hydroxylated anatase TiO2(001), with 4.7 terminal OH per nm², C atom (bonded to H and 2 C; one of 5 alike) of intact adsorbed aniline, coverage 0.78 per nm² by HSE06 ΔSCF on r²SCAN+rVV10 geometries (remark: the real surface's full reconstruction is left out) => C 1s core ionization energy (relative to the vacuum level of the surface with no adsorbate, calibrated using one experimental peak) 290.00 eV
palladium silicide [P-62m], Fe₂P-type phase, under pure shear stress on (01-10) along [0001] by r2SCAN => lowest q = 0 optic-mode frequency at shear strain γ = 7% (negative for an unstable mode) 0.98 THz
F-43m InSb containing 4.5×10²⁰ cm⁻³ of Be_In defects (3.12% of In sites), neutral dopants in a periodic supercell, lattice constants fixed at the undoped r2SCAN+rVV10 values, without SOC by HSE06 on r²SCAN geometries (remark: this method missed its lab check) => calculated ΔE_g (undoped host, same hole density, jellium background) -0.012 eV, increase in the optical gap ΔE_g,opt (undoped host, equal hole density in jellium) 0.392 eV, Drude effective mass of the pure host with as many valence-band holes on a homogeneous negative background 0.369 m_e, unscreened intraband plasma energy ħω_p of the undoped host cell charged with an equal number of holes in jellium 1.30 eV
zinc blende AlN with Zn on 8.33% of the cation sites and Sn on 8.33% of the cation sites, stress-free, one quasi-random Al40Zn4Sn4N48 cell by r²SCAN+rVV10 => N effective coordination number 3.9, average bond distance of N to its bonded neighbors 1.911 Å
ordered Hf₀.₅Zr₀.₅O₂ [Pc], yttrium–hydrogen defect pair (Y_Zr–Hᵢ), total magnetization (μB): 1 for q = -1, 0 for q = -2, metastable minimum for q = -1 by HISS + one-dimensional multiphonon theory with HSE06 coupling (remark: one charge is never the lowest (negative U); such values missed their lab check badly, and real capture can be far faster) => direct NMP electron capture cross section, 300 K, charge state -1 1.2e-18 cm²
corundum (aluminium oxide), tungsten at an interstitial site (Wᵢ), net spin moment: 1 μB for charge +5, 0 μB for charge +4 by DD-r²SCAN (remark: one charge is never the lowest (negative U); the same atoms are lower as another defect; it has rearranged away from the named sites; an unsure charge correction) => offset ΔQ of the potential energy curve minima for charge states +5 and +4 4.81 amu^½ Å, largest atom displacement on changing charge state, +5/+4 0.85 Å
α-cristobalite SiO2(101) with 4.9 single silanols per nm², Cl atom (in ClCrO2; bonded to Cr) of the adsorbed product of the step O-H* + CrO2Cl2 → O-CrO2Cl* + HCl, coverage 0.61 per nm² by r²SCAN+rVV10 (remark: the product may have lower forms) => bond length d(Cl-Cr) 2.11 Å, height above the topmost non-hydrogen atom of the adsorbate-free surface 2.6 Å
free-standing (-111) slab of monoclinic (P21/c) HfO₂ with 6 cation layers, 2 H₂O per face per 44 Å² cell, 2 La_Hf and 1 O vacancy, second-layer cation dopants by one-shot HSE06 on r²SCAN+rVV10 orbitals and geometries (remark: not checked against measurements) => solution energy (hexagonal La₂O₃ consumed, monoclinic HfO₂ formed) 0.834 eV per La
hydrogen interstitial near the heterointerface of an amorphous La₂O₃ film on amorphous SiO₂, 4.0 Å from interface 1 in a-La₂O₃, coordinated by 1 La and 1 O in the +1 charge state and by 3 La in the -1 charge state by HSE06 (remark: one site in one model; a metastable level; includes a wider rearrangement of the stack; the H stays a proton, with its electrons on the stack's own atoms; a charge may be bound only by the small cell; this method missed its lab check) => E(0/-1) − E_V, with E_V of amorphous La₂O₃ 2.60 eV, depth of the (0/-1) defect level below the conduction band edge of amorphous La₂O₃ 2.12 eV, E(0/-1) − E_V, with E_V of amorphous SiO₂ 4.72 eV, depth of the (0/-1) defect level below the conduction band edge of amorphous SiO₂ 2.75 eV
amorphous HfO2 with 6.7 OH per nm², then modified (added HCl: 3.3 per nm²), recoil ejection of HfCl(OH2) from the surface, kick along the outward normal to the group fragment of 1 Hf, 1 Cl, 1 O and 2 H as a whole, which has 5 Hf-O bonds to the surface and whose Hf lies 2.37 Å below the highest atom, 1.19 nm² cell at 0 K, one trajectory after a recoil of 11.6 eV by r²SCAN molecular dynamics (remark: may be off, as the trajectory didn't conserve energy well; a learned potential made the glass) => rise in potential energy 283.3 fs into the simulation 8.50 eV, rise in potential energy 380.8 fs into the simulation 8.63 eV, rise in potential energy 430.3 fs into the simulation 8.47 eV
wurtzite AlN [P63mc], W on Al's site, charge 0, spin 3/2, about Cs symmetry, nucleus: Al with 4 N at 1.87 to 1.90 Å, 3.1 Å from the atom with the most spin, mean of 2 alike by PBEsol on HSE06 geometries (remark: the ground state is unsure; the isotropic part lacks core polarization) => ²⁷Al isotropic hyperfine coupling constant 9.50 MHz, b(²⁷Al) = (A_∥ − A_iso)/2 0.71 MHz
bare (100) surface of Si₀.₅Ge₀.₅, p(2×2) reconstructed with tilted dimers, etch step PF3(g) → F (on 1 Si) + PF2 (on 1 Ge) (PF3 breaking its P-F bond), 1.22 nm² slab model by r²SCAN+rVV10 (remark: one random arrangement of the alloy; so low a frequency is only rough) => lower bound on the magnitude of the TS imaginary frequency 134 cm^-1
pristine Ti(0001), C atom (in C5HF4O2; bonded to 2 C and O) of reacted hexafluoroacetylacetone (enol) (split into C5HF4O2 (on Ti), 2 × F (on Ti) and H (on Ti)), θ = 0.84 nm⁻² by r²SCAN on r²SCAN+rVV10 geometries (remark: other products may be lower) => ground-state partial charge on C from Bader analysis 0.67 e, Bader charge on C in the core-hole state, including the charge of the hole -0.67 e, increase in the adsorbate's Bader electron population with the core hole (an overestimate of the charge transfer) 0.64
Ga3AlP4 [P-43m], Ru on Al's site, an ordered alloy, with the pure elements as reservoirs by r²SCAN with HSE06 band edges (remark: not checked against measurements) => defect formation energy E^f for a mid-gap Fermi level 2.46 eV, thermodynamically stable charge state at E_F = E_VBM + E_g/2 0.00 e
hafnium monocarbide [Fm-3m], Cl bound to the Hf vacancy, Cl environment: 5 Hf + 5 C, off-lattice host C by PBEsol on rescaled r²SCAN geometries (remark: not checked against measurements; the lone vacancy reconstructs, with host C displaced off the lattice sites) => vacancy trapping energy of interstitial chlorine neglecting zero-point energy (positive when trapping is favorable) 6.29 eV, energy released when the vacancy captures an interstitial Cl atom (positive if exothermic, with r²SCAN zero-point correction) 6.29 eV
rutile stannic oxide [P4₂/mnm], fluorine–nitrogen defect pair (F_O–N_O), defect charge +1, electron spin 1/2, point symmetry close to C_2v by PBEsol on HSE06 geometries => sum of F atomic spin populations 0.00 electrons, sum of N atomic spin populations 0.85 electrons, sum of O atomic spin populations 0.17 electrons, sum of Sn atomic spin populations -0.02 electrons
one Re atom on free-standing monolayer 1T-TiS2 with two S vacancies, one in each face and as close as they can be by r²SCAN+rVV10 (remark: not checked against measurements; the empty opening is metastable; a trap on the path costs more to leave; assumes that the spin changes freely) => trans-sheet penetration energy barrier measured from the as-landed position 0.96 eV
amorphous In-Ga-O with In:Ga = 2:1, O atom (bonded to 4 In; to 3 In and 1 Ga without the defect; 1.98 Å from the defect) at an O vacancy holding one H (charge +1; as H on metal; the missing O was bonded to 4 In; nearest metals In at 2.0 Å, In at 2.3 Å, In at 2.4 Å, In at 2.5 Å and In at 3.3 Å) by r2SCAN (remark: not checked against measurements; a learned potential made the glass; includes a lasting rearrangement of the glass; without the cell's charged background, about 0.2 eV higher per unit of positive charge; with the core hole its sign may differ) => O 1s BE shift (initial state only) vs. mean O BE of the defect-free film -0.09 eV, O 1s binding energy shift in the initial-state approximation, relative to the same atom without the defect -0.06 eV
gas-phase oxidative addition Rh(EtCp) + GeH4 → RhH(EtCp)(GeH3) by ωB97M-V//ωB97X-D3(BJ) (remark: this method missed its lab check on transition metals' reaction enthalpies; a species has a lower isomer) => Δ_rH(298 K) -164.0 kJ mol⁻¹, Gibbs free energy of the products relative to the reactants at 100 °C and 1 bar -102.7 kJ mol⁻¹, Gibbs free energy of the products relative to the reactants at 200 °C and 1 bar -86.0 kJ mol⁻¹, Gibbs free energy of the products relative to the reactants at 300 °C and 1 bar -69.4 kJ mol⁻¹, Gibbs free energy of the products relative to the reactants at 400 °C and 1 bar -53.0 kJ mol⁻¹
4H-SiC [P63mc], Mn substitutional on C, 4H polytype, quasi-cubic (k) C site, charge +1, 2 unpaired electrons, Mn relaxed off the site, like an interstitial beside a vacancy, no free-carrier scattering, 1e20 defects/cm³, averaged over directions by HSE06 (partly with r²SCAN force constants) + T-matrix and Boltzmann transport (remark: the same calculation in r2SCAN missed its lab check on dopants that give free carriers; the defect's scattering is probably a little low; leaves out scattering by the defect's spin or reorientation; from a small supercell, whose images affect the defect strongly) => lattice thermal conductivity at 300 K with defect scattering from force-constant changes only 198 W m-1 K-1
Cl-covered Co(0001) at a coverage of 19.0 Cl atoms/nm², starting from the clean surface, A = 0.63 nm² per surface cell by r²SCAN+rVV10 (remark: a lower structure may exist; a rebuilt layer, which a real surface needn't reach; from a provisional projection) => mean ICOHP for Cl-Co pairs where the added Cl binds to 2 Co -2.13 eV, ICOBI bond index of the Cl–Co bonds, averaged over added Cl with Co coordination number 2 0.39
Si–Cl bond cleavage by F⁻ in Si(SiH₃)₃–Cl (a cluster model of halogen-etched silicon) in aqueous solution, 3 additional explicit H₂O, etchant at 1 mol L⁻¹, associative reaction path by ωB97M-V/SMD//B3LYP-D4 (remark: this method missed its lab check; the change with temperature is unreliable; rough, as its top isn't a saddle) => Δ‡G at 80 °C (greatest increase from the reactants or any preceding local minimum) 39.3 kJ mol⁻¹, log10 k (Eyring, per bond, k in s⁻¹, 80 °C, 1 M etchant) 7.1
Al₃Pd₂ [P-3m1], isolated [10-10] wire in vacuum, 0.64 nm in diameter,, periodic Al₉Pd₆ cell of 15 atoms, current parallel to the wire, at 300 K by r2SCAN (remark: not checked against measurements; partly reconstructed from the ideal cut) => ballistic conductance G_b with E_F shifted by -0.2 eV 3.72 G₀, ballistic conductance G_b with E_F shifted by -0.1 eV 3.76 G₀, ballistic conductance G_b with E_F shifted by +0.1 eV 2.87 G₀, ballistic conductance G_b with E_F shifted by +0.2 eV 1.96 G₀
amorphous indium gallium zinc oxide with an atomic ratio of In:Ga:Zn = 1:3:2, O atom (bonded to 2 Ga and 1 Zn; 2.91 Å from the defect) at interstitial H (charge +1; as a hydroxyl; nearest metals Ga at 2.4 Å, Zn at 2.6 Å, In at 3.0 Å, Ga at 3.1 Å and Zn at 3.3 Å) by r2SCAN (remark: such values missed their lab check; a learned potential made the glass) => ¹⁷O quadrupolar coupling constant C_Q 5.07 MHz, EFG tensor asymmetry 0.82